Simulation summary

Ru(C2H4)Cl3 adsorbed on Al-terminated RuAl(100) was studied in rev-vdW-DF2 (remark: the program warned about an electronic state), where its net Bader charge on the adsorbate equals -2.64 e, its work function change on adsorption (one adsorbate per 1.07 nm²) equals 1.15 eV and its highest harmonic wavenumber of the adsorbate equals 3087 cm-1.